Relaxed structures from a DFT study of these cases:
- a Ga vacancy with added 2 H near the interface of Al2SiO5 on GaN(0001)
- a Ga vacancy near the interface of Al2SiO5 on GaN(0001)

They can include metastable forms and reference structures, such as a clean host or a free molecule. Learned potentials proposed many of the starting structures, and made any amorphous part.

A periodic cell (Al30Ga74H6N75O76Si15, net moment 1 μB), relaxed in r2SCAN:
276
Lattice="11.4785 0 0 -0.4415 11.47 0 0.5053 -0.5656 23.5528" pbc="T T T"
N 3.593 0.928 0.027
N 7.243 8.611 0.037
N 1.001 10.139 0.034
N 0.475 1.667 0.057
N 2.702 3.966 0.08
N 8.081 5.556 0.072
N 10.288 7.849 0.057
N 9.388 10.877 0.072
Ga 8.463 0.727 0.498
Ga 5.389 1.499 0.498
Ga 7.576 3.736 0.547
Ga 3.644 7.536 0.537
Ga 10.693 3.006 0.646
Ga 4.513 4.519 0.579
Ga 1.423 5.296 0.627
Ga 9.884 6.007 0.604
Ga 6.702 6.83 0.62
Ga 5.853 9.838 0.558
Ga 2.823 10.559 0.588
Ga 2.251 2.197 0.689
Ga 0.591 8.335 0.651
Ga 8.943 9.085 0.715
Ga -0.324 11.383 0.715
N 8.477 0.69 2.478
N 5.402 1.452 2.477
N 7.604 3.741 2.51
N 4.517 4.503 2.545
N 3.622 7.564 2.531
N 5.852 9.887 2.523
N 2.3 2.198 2.612
N 10.697 2.982 2.591
N 1.435 5.296 2.576
N 9.838 6.042 2.561
N 6.732 6.813 2.578
N 0.568 8.338 2.583
N 8.956 9.105 2.631
N 2.763 10.624 2.551
N -0.338 11.383 2.632
Ga 6.719 0.194 3.168
Ga 3.651 0.931 3.198
Ga 8.916 2.47 3.172
Ga 5.837 3.236 3.168
Ga 2.762 4.003 3.201
Ga 11.153 4.768 3.211
Ga 8.059 5.524 3.167
Ga 4.952 6.288 3.168
Ga 1.887 7.064 3.224
Ga 10.281 7.819 3.224
Ga 7.164 8.602 3.192
Ga 4.085 9.346 3.169
Ga 1.011 10.12 3.233
Ga 9.358 10.902 3.221
Ga 0.538 1.706 3.251
N 6.724 0.188 5.131
N 8.932 2.465 5.128
N 5.84 3.241 5.12
N 8.066 5.521 5.123
N 4.958 6.299 5.128
N 7.166 8.605 5.144
N 4.076 9.358 5.135
N 3.638 0.939 5.157
N 0.549 1.7 5.195
N 2.755 4 5.152
N 11.155 4.76 5.157
N 1.87 7.066 5.17
N 10.275 7.832 5.173
N 0.996 10.126 5.182
N 9.373 10.896 5.167
Ga 6.727 6.801 5.711
Ga 11.582 -0.083 5.827
Ga 8.487 0.693 5.79
Ga 5.399 1.471 5.785
Ga 2.323 2.225 5.82
Ga 10.694 2.979 5.785
Ga 7.601 3.737 5.762
Ga 4.521 4.525 5.832
Ga 1.444 5.272 5.795
Ga 9.832 6.036 5.768
Ga 3.648 7.569 5.758
Ga 0.561 8.346 5.822
Ga 8.933 9.105 5.786
Ga 5.833 9.872 5.78
Ga 2.763 10.629 5.817
N 8.5 0.682 7.742
N 5.393 1.464 7.732
N 10.697 2.975 7.738
N 7.609 3.727 7.718
N 4.512 4.522 7.734
N 1.441 5.276 7.745
N 9.857 6.035 7.714
N 6.821 6.811 7.664
N 3.574 7.617 7.71
N 8.928 9.094 7.742
N 5.825 9.866 7.739
N 11.568 -0.095 7.793
N 2.303 2.211 7.787
N 0.56 8.366 7.779
N 2.753 10.616 7.785
H 5.933 6.407 7.974
H 4.178 6.857 8.032
Ga 6.716 0.203 8.342
Ga 8.102 5.5 8.301
Ga 3.645 0.937 8.4
Ga 0.53 1.7 8.39
Ga 8.936 2.468 8.371
Ga 5.796 3.297 8.355
Ga 2.811 4.036 8.386
Ga 11.17 4.75 8.357
Ga 1.849 7.051 8.398
Ga 10.27 7.825 8.357
Ga 7.156 8.6 8.359
Ga 4.077 9.345 8.437
Ga 9.353 10.868 8.42
Ga 0.992 10.145 8.469
N 8.079 5.539 10.227
N 6.711 0.216 10.27
N 8.945 2.488 10.337
N 5.814 3.256 10.315
N 11.17 4.752 10.313
N 1.885 7.057 10.332
N 10.295 7.81 10.296
N 7.141 8.569 10.293
N 3.636 0.915 10.379
N 0.496 1.689 10.359
N 2.735 4 10.371
N 4.063 9.303 10.384
N 9.306 10.854 10.404
N 0.975 10.172 10.487
N 4.928 6.258 10.684
Ga 5.402 1.458 10.932
Ga 2.279 2.2 10.882
Ga 7.591 3.787 10.851
Ga 9.838 6.036 10.857
Ga 6.759 6.783 10.88
Ga 0.562 8.329 10.945
Ga 5.84 9.879 10.901
Ga 11.482 -0.064 11.049
Ga 8.437 0.711 10.963
Ga 10.696 3.002 10.978
Ga 1.436 5.294 10.969
Ga 8.909 9.021 11.005
Ga 4.483 4.442 11.072
Ga 2.807 10.604 11.115
Ga 3.58 7.574 11.165
H 9.009 8.655 12.485
O 6.004 10.321 12.614
O 2.227 2.073 12.748
O 7.561 3.834 12.703
O 9.794 5.671 12.704
O 6.865 6.433 12.679
O 8.339 1.081 12.835
O 5.446 1.808 12.798
O 0.914 8.181 12.751
O 11.079 0.366 12.907
O 11.098 3.152 12.887
O 4.134 4.134 12.946
O 1.192 5.447 12.877
O 3.542 7.138 12.948
O 3.297 10.42 12.88
Al 7.101 2.259 13.409
Al 0.611 1.77 13.517
Al 11.14 4.826 13.494
Al 8.194 5.422 13.51
Al 3.856 2.224 13.612
Al 2.15 6.631 13.835
Al 9.498 0.18 13.888
O 8.134 10.089 14.02
Si 6.447 10.073 14.105
Si 0.537 8.815 14.186
Al 6.351 7.04 14.292
O 1.327 10.195 14.443
Si 2.867 10.778 14.378
Si 4.278 4.737 14.474
O 10.483 8.885 14.499
O 3.453 0.876 14.646
O 8.127 7.025 14.632
O 5.945 8.645 14.649
O 5.564 5.585 14.835
O 8.756 4.467 14.88
Al 8.826 8.63 14.862
O 7.095 2.404 15.079
O 2.955 5.498 15.126
O 1.143 7.534 15.088
O 6.466 -0.278 15.159
O 0.783 1.728 15.192
O 4.088 3.229 15.161
O 11.195 5.239 15.272
O 9.721 0.753 15.468
O 3.548 10.264 15.844
Si 9.763 4.749 16.034
Al 0.087 6.752 16.446
O 8.616 9.229 16.433
Al 1.06 0.822 16.573
Si 6.666 2.439 16.577
Al 5.607 -0.376 16.652
Al 3.625 2.399 16.776
O 5.303 1.518 16.852
O 10.104 3.362 16.86
O 0.752 10.575 16.876
Al 9.49 1.373 17.013
O 1.773 3.509 16.984
Al 2.777 5.044 16.992
O 9.694 6.109 16.959
O 6.6 3.896 17.217
O 2.684 0.974 17.306
O 1.458 6.184 17.429
O 11.147 8.147 17.414
Al 2.65 10.632 17.391
O 7.772 1.61 17.523
Al 11.712 3.239 17.712
O 3.887 6.611 17.698
O 6.707 6.787 17.726
O 4.006 3.886 17.77
Si 8.137 9.706 17.843
O 6.525 10.137 17.76
O 11.308 1.389 17.885
Si 0.382 9.424 17.977
O 9.359 -0.276 18.24
Al 8.427 6.739 18.231
O 2.017 9.057 18.197
O 4.203 10.806 18.215
Si 5.32 6.904 18.523
Al 2.409 7.33 18.454
Al 5.567 4.086 18.601
O 8.43 8.448 18.836
O 11.313 4.109 19.163
Al 5.436 10.07 19.22
O 11.236 10.196 19.215
Al 10.745 0.153 19.258
O 8.818 5.31 19.272
O 4.964 8.309 19.275
Al 7.542 1.725 19.382
O 9.166 2.541 19.435
O 6.206 2.818 19.637
O 5.389 5.591 19.551
Si 9.755 4.088 19.662
O 7.086 0.08 19.96
O 2.067 6.962 20.057
O 10.683 0.902 20.907
O 5.353 10.025 21.084
O 1.748 -0.371 21.293
O 7.67 1.969 21.34
O 1.42 2.566 21.298
O 10.117 3.809 21.289
O 2.332 4.725 21.304
O 9.392 7.306 21.292
O 6.36 7.498 21.34
O 8.045 9.863 21.338
O 4.614 2.61 21.41
O 0.24 8.645 21.446
O 2.934 9.045 21.355
Al 9.439 2.138 21.544
Si 6.246 2.932 21.513
O 6.705 4.475 21.496
Al 5.679 5.874 21.505
O 0.273 6.017 21.462
Si 2.431 6.352 21.497
O 4.061 6.679 21.499
Al 4.613 8.437 21.527
Si 6.757 10.807 21.477
Al 0.462 4.231 21.564
Al 7.936 8.144 21.687
Al 0.836 0.991 21.755
Al 3.054 3.203 21.788
Si 1.525 9.592 21.811
Si 10.877 7.315 21.852
H 4.05 0.365 22.559
H 8.547 5.002 22.605
H 9.898 10.236 22.606
N 7.182 -0.338 23.251
N 9.472 1.934 23.434
N 6.32 2.693 23.414
N 2.32 6.523 23.366
N 11.698 4.169 23.507
N 5.482 5.719 23.525
N 4.634 8.739 23.492

A periodic cell (Al30Ga74H6N75O76Si15, net moment 1 μB), relaxed in r2SCAN:
276
Lattice="11.4785 0 0 -0.4415 11.47 0 0.5053 -0.5656 23.5528" pbc="T T T"
N 3.594 0.921 0.025
N 7.246 8.608 0.037
N 1.003 10.134 0.035
N 0.475 1.662 0.057
N 2.702 3.962 0.083
N 8.083 5.553 0.073
N 10.291 7.846 0.057
N 9.39 10.873 0.072
Ga 8.466 0.724 0.496
Ga 5.39 1.493 0.494
Ga 7.578 3.733 0.545
Ga 3.646 7.533 0.537
Ga 10.694 3.002 0.647
Ga 4.514 4.516 0.579
Ga 1.424 5.295 0.628
Ga 9.886 6.005 0.606
Ga 6.704 6.828 0.619
Ga 5.854 9.833 0.558
Ga 2.826 10.552 0.59
Ga 2.251 2.19 0.686
Ga 0.594 8.33 0.654
Ga 8.946 9.081 0.715
Ga -0.321 11.377 0.716
N 8.48 0.688 2.477
N 5.404 1.444 2.474
N 7.607 3.739 2.51
N 4.517 4.498 2.549
N 3.626 7.56 2.527
N 5.854 9.882 2.521
N 2.301 2.188 2.61
N 10.699 2.979 2.592
N 1.436 5.295 2.576
N 9.838 6.039 2.563
N 6.733 6.812 2.577
N 0.575 8.33 2.586
N 8.962 9.101 2.631
N 2.767 10.614 2.551
N -0.334 11.376 2.632
Ga 6.723 0.186 3.166
Ga 3.653 0.92 3.195
Ga 0.537 1.698 3.248
Ga 8.919 2.467 3.171
Ga 5.841 3.226 3.153
Ga 2.754 3.994 3.186
Ga 11.154 4.767 3.213
Ga 8.059 5.525 3.168
Ga 4.953 6.291 3.167
Ga 1.898 7.061 3.238
Ga 10.288 7.816 3.228
Ga 7.168 8.601 3.19
Ga 4.089 9.335 3.181
Ga 1.016 10.111 3.238
Ga 9.361 10.898 3.22
N 6.729 0.185 5.128
N 8.931 2.466 5.129
N 5.842 3.228 5.114
N 2.746 3.984 5.144
N 8.065 5.523 5.127
N 4.963 6.288 5.126
N 7.174 8.607 5.14
N 4.086 9.344 5.137
N 3.639 0.926 5.155
N 0.545 1.694 5.194
N 11.155 4.758 5.159
N 1.887 7.057 5.176
N 10.284 7.83 5.176
N 1.002 10.117 5.186
N 9.376 10.896 5.166
Ga 4.514 4.51 5.729
Ga 6.727 6.809 5.71
Ga 11.588 -0.094 5.827
Ga 8.491 0.691 5.79
Ga 5.398 1.454 5.774
Ga 2.318 2.204 5.806
Ga 10.696 2.978 5.785
Ga 7.604 3.74 5.755
Ga 1.444 5.275 5.797
Ga 9.832 6.039 5.77
Ga 0.579 8.333 5.837
Ga 8.942 9.104 5.785
Ga 5.835 9.867 5.783
Ga 2.773 10.607 5.827
Ga 3.664 7.559 5.854
N 8.5 0.694 7.742
N 5.383 1.477 7.726
N 10.698 2.981 7.739
N 7.599 3.74 7.716
N 4.466 4.439 7.691
N 1.436 5.276 7.747
N 9.833 6.042 7.716
N 6.813 6.853 7.663
N 8.953 9.109 7.74
N 5.832 9.882 7.739
N 11.577 -0.096 7.793
N 2.302 2.195 7.779
N 3.665 7.554 7.75
N 0.577 8.348 7.79
N 2.763 10.616 7.79
H 4.569 5.41 7.998
H 5.851 6.699 7.975
Ga 6.713 0.203 8.339
Ga 8.069 5.524 8.306
Ga 3.643 0.915 8.407
Ga 0.521 1.692 8.39
Ga 8.939 2.477 8.371
Ga 5.834 3.25 8.371
Ga 2.712 3.988 8.398
Ga 11.157 4.768 8.356
Ga 1.963 7.06 8.391
Ga 10.288 7.828 8.359
Ga 7.181 8.638 8.352
Ga 4.077 9.267 8.42
Ga 9.361 10.878 8.419
Ga 1.006 10.13 8.463
N 8.072 5.549 10.229
N 6.709 0.23 10.266
N 8.941 2.498 10.336
N 5.807 3.267 10.313
N 11.166 4.758 10.313
N 1.892 7.058 10.339
N 10.296 7.816 10.299
N 7.146 8.584 10.288
N 3.634 0.92 10.382
N 0.494 1.693 10.358
N 2.73 4 10.367
N 4.064 9.307 10.388
N 9.307 10.864 10.403
N 0.976 10.173 10.488
N 4.929 6.263 10.683
Ga 5.399 1.459 10.939
Ga 2.276 2.196 10.89
Ga 7.591 3.799 10.857
Ga 9.834 6.044 10.856
Ga 6.755 6.802 10.874
Ga 0.57 8.326 10.94
Ga 5.834 9.887 10.894
Ga 11.485 -0.065 11.049
Ga 8.435 0.718 10.961
Ga 10.695 3.008 10.978
Ga 1.429 5.308 10.968
Ga 8.912 9.029 11.005
Ga 4.475 4.451 11.084
Ga 2.81 10.598 11.112
Ga 3.587 7.579 11.165
H 9.009 8.667 12.486
O 6.009 10.344 12.605
O 7.551 3.841 12.705
O 9.787 5.674 12.704
O 6.857 6.439 12.673
O 8.34 1.091 12.833
O 5.443 1.819 12.799
O 2.223 2.079 12.753
O 0.918 8.18 12.755
O 11.078 0.37 12.906
O 11.093 3.156 12.887
O 4.125 4.139 12.944
O 1.188 5.448 12.877
O 3.298 10.435 12.883
O 3.545 7.137 12.954
Al 7.101 2.264 13.411
Al 0.605 1.774 13.52
Al 11.135 4.83 13.493
Al 8.187 5.433 13.512
Al 3.852 2.228 13.617
Al 2.142 6.642 13.829
Al 9.496 0.184 13.886
O 8.129 10.096 14.02
Si 6.441 10.084 14.098
Si 0.534 8.819 14.186
Al 6.338 7.049 14.282
O 1.324 10.2 14.443
Si 2.864 10.785 14.38
Si 4.27 4.747 14.473
O 10.479 8.892 14.494
O 8.115 7.032 14.625
O 5.935 8.655 14.634
O 3.449 0.883 14.654
O 5.559 5.59 14.829
O 8.75 4.474 14.879
Al 8.82 8.635 14.857
O 7.094 2.407 15.081
O 2.948 5.503 15.126
O 1.137 7.539 15.091
O 6.46 -0.273 15.156
O 0.778 1.729 15.194
O 4.086 3.237 15.159
O 11.19 5.24 15.271
O 9.717 0.757 15.466
O 3.544 10.268 15.845
Si 9.758 4.751 16.033
Al 0.084 6.754 16.448
O 8.613 9.229 16.43
Al 1.057 0.821 16.575
Si 6.663 2.441 16.578
Al 5.604 -0.374 16.651
Al 3.62 2.4 16.774
O 5.299 1.521 16.851
O 10.1 3.363 16.857
O 0.749 10.574 16.877
Al 9.487 1.374 17.012
O 1.771 3.51 16.98
Al 2.774 5.045 16.991
O 9.69 6.111 16.958
O 6.597 3.897 17.218
O 2.68 0.975 17.309
O 1.454 6.184 17.43
O 11.144 8.148 17.418
Al 2.648 10.634 17.394
O 7.769 1.61 17.523
Al 11.709 3.239 17.706
O 3.885 6.611 17.698
O 6.705 6.787 17.727
O 4.002 3.886 17.77
Si 8.135 9.706 17.84
O 6.523 10.137 17.758
O 11.304 1.39 17.883
Si 0.379 9.425 17.979
O 9.358 -0.276 18.237
Al 8.424 6.739 18.231
O 2.015 9.058 18.199
O 4.201 10.807 18.217
Si 5.318 6.903 18.524
Al 2.407 7.33 18.455
Al 5.563 4.084 18.602
O 8.428 8.448 18.834
O 11.312 4.108 19.158
Al 5.436 10.069 19.219
O 11.234 10.198 19.216
Al 10.742 0.153 19.256
O 8.818 5.309 19.272
O 4.963 8.308 19.276
Al 7.541 1.724 19.383
O 9.165 2.54 19.434
O 6.203 2.816 19.637
O 5.387 5.589 19.552
Si 9.755 4.088 19.66
O 7.089 0.078 19.96
O 2.069 6.959 20.058
O 10.683 0.901 20.907
O 5.355 10.023 21.082
O 1.749 -0.375 21.295
O 7.67 1.969 21.34
O 1.42 2.563 21.3
O 10.119 3.808 21.287
O 2.333 4.722 21.305
O 9.394 7.303 21.292
O 6.363 7.495 21.339
O 8.048 9.86 21.337
O 4.614 2.608 21.412
O 0.242 8.642 21.445
O 2.936 9.044 21.354
Al 9.439 2.137 21.543
Si 6.246 2.93 21.513
O 6.706 4.473 21.496
Al 5.68 5.872 21.505
O 0.274 6.014 21.462
Si 2.433 6.349 21.497
O 4.062 6.677 21.499
Al 4.615 8.435 21.526
Si 6.76 10.803 21.476
Al 0.463 4.228 21.566
Al 7.938 8.141 21.687
Al 0.836 0.987 21.755
Al 3.054 3.2 21.79
Si 1.527 9.589 21.811
Si 10.879 7.312 21.852
H 4.049 0.355 22.558
H 8.551 5 22.605
H 9.901 10.232 22.605
N 7.185 -0.342 23.25
N 9.473 1.931 23.433
N 6.321 2.69 23.415
N 2.322 6.52 23.365
N 11.699 4.166 23.508
N 5.483 5.715 23.525
N 4.637 8.736 23.489

A periodic cell (Al30Ga74H6N75O76Si15, charge +1, net moment 2 μB), relaxed in r2SCAN:
276
Lattice="11.4785 0 0 -0.4415 11.47 0 0.5053 -0.5656 23.5528" pbc="T T T"
N 3.593 0.923 0.024
N 7.245 8.608 0.038
N 1 10.136 0.035
N 0.474 1.664 0.057
N 2.701 3.962 0.082
N 8.081 5.554 0.075
N 10.289 7.846 0.058
N 9.389 10.874 0.073
Ga 8.464 0.724 0.492
Ga 5.389 1.492 0.489
Ga 7.578 3.733 0.538
Ga 3.643 7.535 0.524
Ga 5.855 9.836 0.548
Ga 10.692 3.004 0.64
Ga 4.512 4.515 0.571
Ga 1.421 5.294 0.617
Ga 9.886 6.005 0.598
Ga 6.704 6.829 0.613
Ga 0.59 8.333 0.647
Ga 2.823 10.554 0.578
Ga 2.249 2.19 0.68
Ga 8.945 9.082 0.71
Ga -0.323 11.379 0.711
N 8.479 0.687 2.479
N 5.403 1.444 2.475
N 7.608 3.738 2.508
N 3.623 7.562 2.532
N 5.855 9.884 2.519
N 2.763 10.62 2.548
N 2.3 2.19 2.609
N 10.698 2.979 2.591
N 4.516 4.497 2.552
N 1.432 5.293 2.574
N 9.838 6.039 2.562
N 6.733 6.811 2.581
N 0.569 8.334 2.585
N 8.959 9.102 2.631
N -0.336 11.378 2.633
Ga 5.845 3.224 3.142
Ga 4.953 6.289 3.142
Ga 6.724 0.188 3.159
Ga 3.652 0.925 3.187
Ga 0.536 1.7 3.242
Ga 8.919 2.466 3.164
Ga 2.752 3.995 3.174
Ga 11.15 4.765 3.205
Ga 8.061 5.521 3.158
Ga 1.886 7.06 3.214
Ga 10.282 7.816 3.22
Ga 7.168 8.603 3.181
Ga 4.089 9.346 3.154
Ga 1.013 10.115 3.228
Ga 9.36 10.899 3.215
N 6.729 0.185 5.13
N 8.933 2.463 5.128
N 5.848 3.228 5.108
N 2.745 3.989 5.142
N 8.066 5.518 5.123
N 4.963 6.293 5.132
N 7.17 8.607 5.14
N 4.083 9.358 5.127
N 3.639 0.933 5.155
N 0.547 1.695 5.194
N 11.154 4.758 5.158
N 1.873 7.058 5.168
N 10.278 7.829 5.175
N 0.999 10.119 5.184
N 9.376 10.893 5.167
Ga 4.519 4.508 5.711
Ga 6.742 6.808 5.694
Ga 3.652 7.569 5.738
Ga 11.584 -0.09 5.822
Ga 8.493 0.69 5.785
Ga 5.4 1.456 5.768
Ga 2.318 2.209 5.803
Ga 10.695 2.976 5.78
Ga 7.608 3.735 5.751
Ga 1.439 5.27 5.788
Ga 9.832 6.035 5.764
Ga 0.565 8.341 5.819
Ga 8.938 9.105 5.782
Ga 5.838 9.871 5.773
Ga 2.765 10.62 5.81
N 4.452 4.306 7.647
N 8.504 0.686 7.741
N 5.387 1.46 7.726
N 10.7 2.976 7.737
N 7.608 3.731 7.716
N 1.432 5.273 7.747
N 9.835 6.037 7.715
N 6.798 6.826 7.652
N 3.498 7.71 7.666
N 8.935 9.096 7.742
N 5.829 9.873 7.738
N 11.573 -0.099 7.793
N 2.304 2.201 7.783
N 0.571 8.357 7.783
N 2.751 10.622 7.786
H 5.86 6.544 7.934
Ga 6.73 0.199 8.346
Ga 8.078 5.511 8.312
Ga 3.644 0.929 8.417
Ga 0.517 1.691 8.398
Ga 8.946 2.467 8.377
Ga 5.861 3.228 8.39
Ga 2.709 4.002 8.427
Ga 11.146 4.754 8.364
Ga 1.858 7.035 8.425
Ga 10.27 7.822 8.363
Ga 7.165 8.613 8.364
Ga 9.357 10.868 8.425
Ga 4.09 9.366 8.456
Ga 0.993 10.139 8.477
H 4.748 6.215 9.504
N 8.064 5.546 10.232
N 6.71 0.224 10.267
N 8.944 2.49 10.338
N 5.81 3.265 10.325
N 11.163 4.754 10.316
N 1.89 7.05 10.347
N 10.296 7.81 10.298
N 7.132 8.565 10.295
N 3.636 0.913 10.387
N 0.495 1.689 10.361
N 2.731 4.003 10.383
N 4.067 9.296 10.396
N 9.305 10.852 10.406
N 4.903 6.252 10.512
N 0.975 10.17 10.489
Ga 2.276 2.192 10.9
Ga 7.599 3.791 10.868
Ga 9.827 6.039 10.865
Ga 6.73 6.782 10.898
Ga 5.843 9.885 10.912
Ga 8.438 0.711 10.972
Ga 5.402 1.454 10.951
Ga 10.695 3.003 10.99
Ga 1.42 5.298 10.997
Ga 0.562 8.326 10.955
Ga 8.905 9.017 11.01
Ga 11.48 -0.067 11.06
Ga 4.482 4.457 11.108
Ga 2.805 10.594 11.132
Ga 3.59 7.562 11.191
H 8.99 8.638 12.485
O 6.01 10.366 12.612
O 7.559 3.831 12.71
O 9.781 5.672 12.704
O 6.822 6.402 12.678
O 8.345 1.084 12.837
O 5.447 1.817 12.803
O 2.226 2.083 12.757
O 0.922 8.178 12.754
O 11.082 0.368 12.909
O 11.094 3.153 12.889
O 1.177 5.444 12.89
O 3.301 10.39 12.888
O 4.141 4.149 12.95
O 3.546 7.096 12.951
Al 7.106 2.257 13.421
Al 0.607 1.773 13.53
Al 11.12 4.825 13.512
Al 8.182 5.429 13.521
Al 3.856 2.219 13.627
Al 2.147 6.625 13.85
Al 9.499 0.176 13.896
O 8.131 10.087 14.017
Si 6.444 10.082 14.103
Si 0.533 8.811 14.189
Al 6.335 7.04 14.291
O 1.322 10.192 14.443
Si 2.866 10.764 14.385
Si 4.276 4.74 14.489
O 10.475 8.88 14.482
O 3.454 0.861 14.636
O 8.111 7.027 14.62
O 5.926 8.65 14.615
O 8.773 4.467 14.874
O 5.562 5.583 14.855
Al 8.82 8.626 14.864
O 7.099 2.407 15.088
O 2.95 5.495 15.136
O 1.138 7.533 15.091
O 6.466 -0.277 15.164
O 0.788 1.737 15.201
O 4.082 3.226 15.161
O 11.195 5.24 15.284
O 9.725 0.757 15.47
O 3.547 10.257 15.849
Si 9.761 4.75 16.046
O 8.607 9.226 16.431
Al 0.084 6.753 16.455
Al 1.061 0.829 16.583
Si 6.67 2.441 16.586
Al 5.608 -0.374 16.659
Al 3.626 2.406 16.793
O 5.304 1.522 16.856
O 10.104 3.367 16.876
O 0.751 10.581 16.878
Al 9.492 1.365 17.02
O 1.774 3.511 17.005
Al 2.774 5.048 17.009
O 9.685 6.113 16.962
O 6.609 3.898 17.223
O 2.688 0.976 17.308
O 1.453 6.188 17.437
O 11.141 8.155 17.409
Al 2.649 10.634 17.396
O 7.774 1.609 17.528
Al 11.711 3.241 17.73
O 3.884 6.615 17.705
O 6.701 6.792 17.73
O 4.013 3.895 17.773
Si 8.134 9.705 17.844
O 6.522 10.135 17.761
O 11.306 1.391 17.893
Si 0.379 9.429 17.977
O 9.361 -0.278 18.236
Al 8.421 6.741 18.236
O 2.014 9.061 18.199
O 4.202 10.808 18.22
Si 5.315 6.908 18.53
Al 2.406 7.337 18.459
Al 5.574 4.092 18.605
O 8.428 8.45 18.84
O 11.312 4.109 19.186
Al 5.435 10.073 19.224
O 11.235 10.195 19.219
Al 10.743 0.149 19.262
O 8.812 5.31 19.275
O 4.959 8.31 19.29
Al 7.54 1.723 19.385
O 9.162 2.542 19.45
O 6.205 2.818 19.641
O 5.389 5.593 19.558
Si 9.747 4.092 19.672
O 7.09 0.076 19.959
O 2.069 6.965 20.061
O 10.681 0.899 20.911
O 5.354 10.027 21.088
O 1.749 -0.372 21.296
O 7.664 1.961 21.347
O 1.418 2.564 21.299
O 10.107 3.814 21.3
O 2.333 4.722 21.303
O 9.393 7.299 21.293
O 6.361 7.495 21.344
O 8.049 9.862 21.342
O 4.613 2.603 21.416
O 0.238 8.646 21.448
O 2.936 9.046 21.359
Al 9.435 2.137 21.54
Si 6.243 2.928 21.51
Al 0.459 4.228 21.55
O 6.702 4.471 21.504
Al 5.678 5.872 21.501
O 0.282 6.018 21.467
Si 2.428 6.349 21.497
O 4.059 6.676 21.508
Al 4.614 8.434 21.515
Si 6.761 10.806 21.476
Al 7.938 8.142 21.682
Al 0.834 0.988 21.753
Al 3.052 3.199 21.785
Si 1.525 9.591 21.808
Si 10.879 7.313 21.85
H 4.05 0.36 22.556
H 8.55 5.001 22.607
H 9.899 10.233 22.606
N 7.185 -0.342 23.253
N 9.471 1.931 23.433
N 6.319 2.689 23.42
N 2.319 6.52 23.37
N 11.698 4.166 23.504
N 5.482 5.715 23.533
N 4.636 8.736 23.491
